Relaxed structures from a DFT study of these cases:
- the open step along [11-2] on the (111) surface of Co (Fm-3m); unreconstructed, one layer high, from the vicinal (354) surface with terraces 9.8 Å wide
- the (354) surface of Co (Fm-3m); unreconstructed, vicinal to (111)

They can include metastable forms, forms that only their symmetry keeps from distorting, and reference structures, such as a clean host or a free molecule. Many lattices were held, and may come from another functional.

A slab (72 Co atoms, net moment 117.7 μB), relaxed in PBEsol:
72
Lattice="4.2404 0 0 -1.4135 9.9948 0 0 0 29.4" pbc="T T F"
Co 2.473 7.475 6.136
Co 0.342 8.596 6.344
Co 2.469 9.804 6.572
Co 1.762 0.986 6.792
Co 3.882 2.192 7.036
Co 1.763 3.388 7.273
Co -0.356 4.589 7.496
Co 1.767 5.781 7.697
Co -0.338 6.968 7.928
Co 1.768 8.191 8.224
Co -0.347 9.394 8.461
Co 3.179 0.605 8.698
Co 1.055 1.798 8.929
Co 3.171 3.007 9.168
Co 1.044 4.192 9.42
Co 3.167 5.394 9.656
Co 1.06 6.585 9.916
Co -1.054 7.785 10.172
Co 1.061 8.99 10.438
Co 0.353 0.197 10.678
Co 2.473 1.4 10.916
Co 0.352 2.6 11.156
Co 2.471 3.803 11.393
Co 0.347 4.998 11.639
Co 2.469 6.197 11.883
Co 0.35 7.393 12.131
Co 2.473 8.592 12.375
Co 0.353 9.793 12.62
Co 3.886 0.995 12.863
Co 1.766 2.196 13.104
Co -0.356 3.393 13.348
Co 1.764 4.593 13.594
Co -0.356 5.792 13.843
Co 1.765 6.989 14.088
Co -0.355 8.193 14.332
Co 1.766 9.392 14.577
Co 1.061 0.603 14.823
Co 3.182 1.802 15.068
Co 1.062 3.006 15.312
Co 3.183 4.203 15.557
Co 1.063 5.402 15.806
Co 3.183 6.602 16.052
Co 1.061 7.798 16.296
Co -1.059 9 16.537
Co 2.474 0.202 16.78
Co 0.354 1.403 17.025
Co 2.477 2.602 17.269
Co 0.358 3.797 17.517
Co 2.48 4.997 17.761
Co 0.356 6.192 18.007
Co 2.475 7.395 18.244
Co 0.354 8.595 18.484
Co 2.474 9.798 18.722
Co 1.766 1.005 18.962
Co 3.881 2.21 19.228
Co 1.767 3.41 19.484
Co -0.34 4.601 19.744
Co 1.783 5.803 19.98
Co -0.345 6.987 20.232
Co 1.772 8.197 20.471
Co -0.352 9.39 20.702
Co 3.174 0.601 20.939
Co 1.059 1.804 21.176
Co 3.165 3.027 21.472
Co 1.06 4.214 21.703
Co 3.183 5.406 21.904
Co 1.064 6.607 22.127
Co -1.055 7.803 22.364
Co 1.065 9.009 22.608
Co 0.358 0.191 22.828
Co 2.485 1.399 23.056
Co 0.354 2.519 23.264

A slab (52 Co atoms, net moment 85.7 μB), relaxed in PBEsol:
52
Lattice="4.2404 0 0 -1.4135 9.9948 0 0 0 24.5" pbc="T T F"
Co -0.364 9.489 6.128
Co 3.161 0.622 6.337
Co 1.051 1.825 6.569
Co 3.175 3 6.794
Co 1.056 4.205 7.039
Co 3.174 5.399 7.276
Co 1.055 6.597 7.497
Co -1.064 7.789 7.696
Co 1.068 8.979 7.917
Co 0.349 0.203 8.216
Co 2.477 1.408 8.457
Co 0.348 2.611 8.7
Co 2.465 3.801 8.93
Co 0.34 5.008 9.171
Co 2.453 6.194 9.417
Co 0.335 7.397 9.648
Co 2.467 8.586 9.909
Co 0.358 9.79 10.164
Co 3.89 0.995 10.435
Co 1.77 2.198 10.68
Co -0.35 3.395 10.926
Co 1.77 4.599 11.161
Co -0.354 5.803 11.396
Co 1.763 7 11.635
Co -0.358 8.201 11.876
Co 1.764 9.396 12.128
Co 1.063 0.598 12.372
Co 3.185 1.794 12.624
Co 1.064 2.995 12.865
Co 3.181 4.192 13.104
Co 1.057 5.396 13.339
Co 3.177 6.6 13.574
Co 1.057 7.797 13.82
Co -1.063 9 14.065
Co 2.469 0.205 14.336
Co 0.36 1.408 14.591
Co 2.492 2.597 14.852
Co 0.374 3.801 15.083
Co 2.487 4.987 15.329
Co 0.362 6.194 15.57
Co 2.479 7.383 15.8
Co 0.35 8.587 16.043
Co 2.478 9.792 16.284
Co 1.759 1.016 16.583
Co 3.891 2.206 16.804
Co 1.772 3.397 17.003
Co -0.347 4.596 17.224
Co 1.771 5.79 17.461
Co -0.348 6.995 17.706
Co 1.776 8.17 17.931
Co -0.334 9.373 18.163
Co 3.191 0.505 18.372
